DFT results

Within r²SCAN, Ga₂MnNi₉ (P4/mmm) is found to have a magnetic moment per atom of 0.61 μB/atom.